- beta-Ga2O3 (010) (clean surface), surface Ga atom (bonded to 3 O, and to C of the adsorbate; 0.3 Å above the adsorbate-free surface's top heavy atom) beside reacted AlMe2(OiPr) (split into C4H10AlO (on Ga and O) and CH3 (on Ga)), areal coverage of 0.73 per square nanometer: PBEsol ΔSCF on r2SCAN+rVV10 geometries (remark: its lab check passed, but had no case like this; the surface is metastable, as it has a lower form; its calibration, in a metal, may not carry over; other products may be lower) E_B(Ga 2p3/2) (adsorbate-free surface E_vac = 0, calibrated to one experimental line) 1122.93 eV
- GaN(10-10) (clean surface), surface Ga atom (bonded to 4 N, and to Al of the adsorbate; 1.1 Å below the adsorbate-free surface's top heavy atom) beside reacted AlMe2Cl (split into CH3AlCl (on Ga and N) and CH3 (on Ga)), areal coverage of 1.01 per square nanometer: HSE06 ΔSCF on r2SCAN+rVV10 geometries (remark: its lab check passed, but had no case like this; its calibration, in a metal, may not carry over; other products may be lower) E_B(Ga 2p3/2) (adsorbate-free surface E_vac = 0, calibrated to one experimental line) 1121.76 eV